formula & space group & theory & result \\
\hline
cesium silver cobalt fluoride (Cs₂AgCoF₆) & No. 225 & hybrid DFT (HSE06) & calculated bandgap energy 4.1 eV \\
HSbSr & No. 11 & DFT (r2SCAN) & average volume per atom 26 Å3/atom \\